Computed values

Task: estimate the GGA-PBEsol result for Cs2KRbAg2P2 (Pm).
Answer: isotropic aggregate VS 1.445 km/s and Debye temperature from elastic wave velocities 153.0 K

Task: estimate the BEEF-vdW result for Ag₂ZnGa (Cmmm, orthorhombic).
Answer: isotropic aggregate VS 1.101 km/s and Debye temperature from elastic wave velocities 142.9 K

Task: estimate the GGA-PBEsol result for Ag2ZnSiSe3S (P1).
Answer: isotropic aggregate VS 1.846 km/s and Debye temperature from elastic wave velocities 218.6 K

Q: What does Stillinger-Weber (force field) give for HgZnSeS (Cc, monoclinic)?
A: The isotropic aggregate VS is 2.039 km/s and the Debye temperature from elastic wave velocities is 236.2 K.